Compound; Symmetry; System; Functional; Remark; ρ_res [micro-ohm cm]; Residual resistivity per unit defect concentration [μΩ cm per % of sites]
Al3Sc intermetallic; No. 221; randomly distributed substitutional Zr on Sc sites, c = 2.9/100 per lattice site, or 12% relative to Sc sites only, static ions, directional average; LDA + Kubo-Greenwood on PBEsol geometries; "over 15% unsure, as the sampled cells differ; the extrapolation to zero broadening is over 20% unsure"; 4.3; 1.5